DFT results

Within HSE06 hybrid DFT, orthorhombic ordered Ba0.5Sr0.5Al2S2Se2 (C222) is found to have a mean atomic volume of 26.5 Å3/atom.

Within vdW-DF-C09, orthorhombic ordered Sn0.5Ge0.5O2 (Cmmm) ((100) biaxial strain, ε_∥ = +2.4%, ε_⊥ = 0) (remark: doubtful: the gap is so narrow that the bands may be inverted) is found to have an electron effective mass m* of 0.13 m₀.